| compound | symmetry | case | theory | remark | result |
|---|---|---|---|---|---|
| amorphous ternary oxide containing indium and gallium in a mole ratio of 3 to 1 | - | H atom (of a hydroxyl; nearest O at 1.002 and 1.71 Å; its O has Ga at 2.04 Å (which has 5 O), In at 2.17 Å (5 O), In at 2.49 Å (5 O)) at an O vacancy holding two H (charge +2; as one H on metal and a hydroxyl; the missing O was bonded to 3 In and 1 Ga; nearest metals Ga at 2.0 Å, In at 2.1 Å, In at 2.2 Å, In at 2.4 Å and In at 3.6 Å) | r²SCAN | such values missed their lab check, which had only other elements; a learned potential made the glass | ²H NMR quadrupolar coupling parameter C_Q 0.191 MHz; electric field gradient asymmetry parameter 0.05 |
| tetrakis(dimethylamino)hafnium (TDMAH) on clean ruthenium (10-10) | - | molecularly adsorbed at 1.09 per nm² | rev-vdW-DF2 | the same calculation in r2SCAN+rVV10 missed its lab check | binding energy to the surface (negative if bound) -4.13 eV |
| adsorbed SiH2Cl2 on a CoSi(100) surface terminated by cobalt and silicon and already carrying 2.6 acetylacetonate ligands per square nanometer | - | 1.56 nm² cell, acac: acetylacetonate | rev-vdW-DF2 | it may split as it lands | net QTAIM charge on the adsorbate -0.02 e; Δφ on adsorption 0.37 eV; maximum harmonic vibrational wavenumber of the adsorbate 2281 cm-1 |
| cubic ScAl | Pm-3m | Fe diffusing by the vacancy mechanism, Al-site substitutional–vacancy pair, vacancy also on the Al site | RPBE on r2SCAN geometries | - | magnetic moment of Fe at the transition state 1.70 μB |